{"formula": "perovskite CaH3Ni", "xc": "the RPA on formation and cohesion (on PBE's orbitals)", "ACFDT-RPA formation energy [eV/atom]": -0.39, "cohesive energy in the random-phase approximation [eV/atom]": 2.89}
{"formula": "intermetallic Li2Mg2In", "sg": "R3m", "xc": "the RPA on formation and cohesion (on r2SCAN's orbitals)", "ACFDT-RPA formation energy [eV/atom]": -0.17, "cohesive energy in the random-phase approximation [eV/atom]": 1.79}
{"formula": "MoN2", "sg": "P63/mmc", "xc": "the RPA on formation and cohesion (on PBEsol's orbitals)", "ACFDT-RPA formation energy [eV/atom]": -0.19, "cohesive energy in the random-phase approximation [eV/atom]": 5.54}
{"formula": "B2 BeCu", "xc": "the RPA on formation and cohesion (on PBEsol's orbitals)", "ACFDT-RPA formation energy [eV/atom]": -0.09, "cohesive energy in the random-phase approximation [eV/atom]": 3.29}